First-principles data

Compound	System	Functional	Remark	Result
tmeda adsorbed on Al-terminated Ni2Al3(10-11)	tmeda: tetramethylethylenediamine	rev-vdW-DF2	this method missed its lab check	energy of adsorption (negative = exothermic) -1.65 eV; energy of formation from CH4(g), NH3(g) and H2(g) 4.09 eV
Ir(100) with adsorbed NO	-	RPBE//rev-vdW-DF2	the same calculation in rev-vdW-DF2 missed its lab check	energy of adsorption (negative = exothermic) -2.00 eV; energy of formation from NH3(g), H2O(g) and H2(g) 2.09 eV
AlH2Br on Al-terminated ZrAl3(110) with the ZrAl₃-type (D0₂₃) structure	-	rev-vdW-DF2	this method missed its lab check	energy of adsorption (negative = exothermic) -2.21 eV; formation energy relative to Al(s), HBr(g) and H2(g) -2.38 eV
HI adsorbed on a (110) molybdenum surface already carrying 2.3 ethylcyclopentadienyl ligands per square nanometer	1.75 nm² of surface per periodic cell	RPBE//rev-vdW-DF2	the same calculation in rev-vdW-DF2 missed its lab check on clean surfaces; an adsorbed state may be short-lived; only a state on top of the layer, and a chemisorbed one may have been missed	energy of adsorption (negative = exothermic) 0.09 eV
RuCp2 adsorbed on AlN(10-10), with one NH2 on each top Al and one H on each top N	molecularly adsorbed at 1.08 per nm²	r2SCAN+rVV10	not checked against measurements	adsorption energy, defined as E(adsorbate/surface) − E(surface) − E(free adsorbate) -0.61 eV
ZrCl4 on an isolated monolayer of MoSe2	molecularly adsorbed at 0.66 per nm²	ωB97M-V//r2SCAN+rVV10	not checked against measurements	adsorption energy, defined as E(adsorbate/surface) − E(surface) − E(free adsorbate) -0.57 eV
Al(CH3)3 adsorbed on Al-terminated γ-TiAl(110) precovered with 4.4 N(CH3)2 per nm²	1.37 nm² of surface per periodic cell	RPBE//rev-vdW-DF2	the same calculation in rev-vdW-DF2 missed its lab check on clean surfaces; an adsorbed state may be short-lived; it may split as it lands	energy of adsorption (negative = exothermic) 0.18 eV
atomic N adsorbed on hydroxylated monoclinic ZrO2(-111), with 2.3 terminal OH, 2.3 bridging OH and 2.3 H2O per nm²	coverage of 0.75 × 10¹⁴ cm⁻²	HSE06-D3//r2SCAN+rVV10	not checked against measurements; at best metastable, as a reacted form is lower in r2SCAN+rVV10; a bond of the surface opens	adsorption energy, defined as E(adsorbate/surface) − E(surface) − E(free adsorbate) -1.58 eV; ΔE_ads relative to ½ N2(g) 3.33 eV
InMe3 adsorbed on α-cristobalite SiO2(101) with 4.9 Si-H per nm²	molecularly adsorbed at 0.61 per nm²	ωB97M-V//r2SCAN+rVV10	not checked against measurements	adsorption energy, defined as E(adsorbate/surface) − E(surface) − E(free adsorbate) -0.60 eV
MoF6 on GaN(0001) where each top Ga atom carries either OH (three in four) or H2O (one in four)	molecularly adsorbed at 0.95 per nm²	rev-vdW-DF2//r2SCAN+rVV10	not checked against measurements; partly dissociated, with a bond stretched by over 18%; the slab has an unscreened polarization field; the surface is metastable, as it has a lower form; at best metastable, as a reacted form is lower in r2SCAN+rVV10; a bond of the surface opens	adsorption energy, defined as E(adsorbate/surface) − E(surface) − E(free adsorbate) -0.96 eV
Mo(CO)6 adsorbed on hydroxylated wurtzite ZnO(0001), with 5.6 bridging OH per nm²	coverage 0.92 per nm², intact	rev-vdW-DF2//r2SCAN+rVV10	not checked against measurements; the slab has an unscreened polarization field; a bond of the surface opens	adsorption energy, defined as E(adsorbate/surface) − E(surface) − E(free adsorbate) -1.15 eV
CO2 adsorbed on bare Cu(100)	coverage 0.99 per nm², intact	rev-vdW-DF2	the same calculation in r2SCAN+rVV10 missed its lab check	adsorption energy, defined as E(adsorbate/surface) − E(surface) − E(free adsorbate) -0.14 eV
acetylacetone (enol) adsorbed on bare β-Si3N4(10-10)	coverage 0.76 per nm², intact	ωB97M-V//r2SCAN+rVV10	not checked against measurements; at best metastable, as a reacted form is lower in r2SCAN+rVV10; a bond of the surface opens	adsorption energy, defined as E(adsorbate/surface) − E(surface) − E(free adsorbate) -2.89 eV
Ru(acac)3 adsorbed on Al-terminated RuAl(100) precovered with 1.9 CH3CH(CH2)CH3 per nm²	1.61 nm² cell, acac: acetylacetonate	r2SCAN+rVV10//rev-vdW-DF2	the same calculation in rev-vdW-DF2 missed its lab check on clean surfaces	energy of adsorption (negative = exothermic) -3.62 eV; change in adsorbate binding energy from the clean surface (positive = weakened, negative = strengthened) -0.20 eV
CH3 on CoSi2(111), Si termination, precovered with 3.4 (EtCp) per nm²	1.49 nm² of surface per periodic cell	r2SCAN+rVV10//rev-vdW-DF2	the same calculation in rev-vdW-DF2 missed its lab check on clean surfaces; the layer has a lower arrangement that the search missed	energy of adsorption (negative = exothermic) -2.16 eV
AsH3 adsorbed on aminated monoclinic HfO2(001), with 3.8 bridging NH2 and 3.8 bridging OH per nm²	molecularly adsorbed at 0.95 per nm²	rev-vdW-DF2//r2SCAN+rVV10	not checked against measurements; the surface is metastable, as it has a lower form	adsorption energy, defined as E(adsorbate/surface) − E(surface) − E(free adsorbate) -0.34 eV
SiH2(NHtBu)2 adsorbed on Si(111), with one Cl on each top Si atom	molecularly adsorbed at 0.65 per nm²	r2SCAN+rVV10	not checked against measurements	adsorption energy, defined as E(adsorbate/surface) − E(surface) − E(free adsorbate) -0.51 eV
Ru(C6H6)(chd) adsorbed on Ru(10-15) precovered with 5.9 NH per nm²	1.69 nm² cell, chd: 1,3-cyclohexadiene	optB88-vdW//rev-vdW-DF2	the same calculation in rev-vdW-DF2 missed its lab check on clean surfaces; the layer rearranges into a higher form than its reference, and a lower one may exist; the search may have missed a lower arrangement of the layer	energy of adsorption (negative = exothermic) -2.12 eV
aniline adsorbed on bare WC(0001), ending in W	molecularly adsorbed at 1.14 per nm²	rev-vdW-DF2	the same calculation in r2SCAN+rVV10 missed its lab check	adsorption energy, defined as E(adsorbate/surface) − E(surface) − E(free adsorbate) -3.16 eV
Si2Cl6 on clean GaAs(110)	molecularly adsorbed at 0.74 per nm²	r2SCAN+rVV10	this method missed its lab check; at best metastable, as a reacted form is lower in r2SCAN+rVV10	adsorption energy, defined as E(adsorbate/surface) − E(surface) − E(free adsorbate) -0.61 eV
MoO2Cl2 adsorbed on bare IrO2(110)	coverage 0.83 per nm², intact	vdW-DF2	the same calculation in r2SCAN+rVV10 missed its lab check; the thin slab distorts; at best metastable, as a reacted form is lower in r2SCAN+rVV10	adsorption energy, defined as E(adsorbate/surface) − E(surface) − E(free adsorbate) -2.06 eV
RuO4 adsorbed on Ru/Si-terminated CsCl-type RuSi(110) precovered with 16.5 Ru per nm²	0.97 nm² cell	RPBE//rev-vdW-DF2	the same calculation in rev-vdW-DF2 missed its lab check on clean surfaces; the surface itself rearranges; it may split as it lands	energy of adsorption (negative = exothermic) -5.35 eV; change in adsorbate binding energy from the clean surface (positive = weakened, negative = strengthened) -2.20 eV
MoF6 on fluorinated rutile SnO2(110) (4.7 terminal F and 4.7 bridging F per nm²)	molecularly adsorbed at 0.78 per nm²	rev-vdW-DF2//r2SCAN+rVV10	not checked against measurements; depends on the slab's thickness	adsorption energy, defined as E(adsorbate/surface) − E(surface) − E(free adsorbate) -0.23 eV
Al(CH3)2Cl adsorbed on the mixed aluminum/cobalt-terminated (110) face of CoAl already covered with 3.3 CH2CHCH2 species per square nanometer	0.91 nm² of surface per periodic cell	optB88-vdW//rev-vdW-DF2	the same calculation in rev-vdW-DF2 missed its lab check on clean surfaces	energy of adsorption (negative = exothermic) -1.46 eV
SiH2I2 adsorbed on Si-terminated MnP-type RhSi(011) (axes b < a < c) precovered with 8.2 I per nm²	1.58 nm² cell	RPBE//rev-vdW-DF2	the same calculation in rev-vdW-DF2 missed its lab check on clean surfaces	energy of adsorption (negative = exothermic) 0.25 eV
SiH3CH3 adsorbed on Co/Si-terminated CoSi(100) precovered with 1.9 (EtCp) per nm²	1.56 nm² cell	optB88-vdW//rev-vdW-DF2	the same calculation in rev-vdW-DF2 missed its lab check on clean surfaces; it may split as it lands	energy of adsorption (negative = exothermic) -1.15 eV
SiH3N(CH3)2 adsorbed on Ni/Si-terminated NiSi(111) precovered with 8.6 CO per nm²	1.16 nm² cell	rev-vdW-DF2	this method missed its lab check on clean surfaces; the surface itself rearranges	energy of adsorption (negative = exothermic) -0.47 eV
SiH3OC(CF3)(CHC(CF3)(O)) adsorbed on Rh(100)	-	r2SCAN+rVV10//rev-vdW-DF2	the same calculation in rev-vdW-DF2 missed its lab check; some starts fell apart, so it may be short-lived	energy of adsorption (negative = exothermic) -3.39 eV; ΔE_form against gas-phase H2O, CH4, SiH4, HF and H2 6.92 eV
I adatom on Si-terminated tetragonal MoSi2(112) at a C6H6 precoverage of 1.8 nm⁻²	1.65 nm² of surface per periodic cell	rev-vdW-DF2	this method missed its lab check on clean surfaces; an adsorbed state may be short-lived	energy of adsorption (negative = exothermic) -2.62 eV
SiCl4 adsorbate on the Si-terminated (011) surface of PtSi (axis setting b < a < c) precovered with 17.7 Pt atoms per nm²	1.58 nm² of surface per periodic cell	optB88-vdW//rev-vdW-DF2	the same calculation in rev-vdW-DF2 missed its lab check on clean surfaces	energy of adsorption (negative = exothermic) -0.74 eV
MoCl5 adsorption on fluorinated β-Ga2O3(010) (2.9 F_t and 8.7 F_br per nm²)	molecularly adsorbed at 0.73 per nm²	ωB97M-V//r2SCAN+rVV10	not checked against measurements; the surface is metastable, as it has a lower form; at best metastable, as a reacted form is lower in r2SCAN+rVV10	adsorption energy, defined as E(adsorbate/surface) − E(surface) − E(free adsorbate) -1.88 eV
atomic F adsorbed on Al-terminated Al3Ta(110) precovered with 8.6 F per nm²	1.4 nm² cell	optB88-vdW//rev-vdW-DF2	the same calculation in rev-vdW-DF2 missed its lab check on clean surfaces; the surface itself rearranges	energy of adsorption (negative = exothermic) -5.77 eV; change in adsorbate binding energy from the clean surface (positive = weakened, negative = strengthened) -0.18 eV